Simulation summary

crystal & functional & vL (polycrystal) [km/s] & isotropic aggregate VS [km/s] & Debye characteristic temperature from elastic data [K] \\
\hline
gamma′-Fe₃PdN & PET-OMat-S (machine-learned potential) & 5.160 & 2.182 & 324.3 \\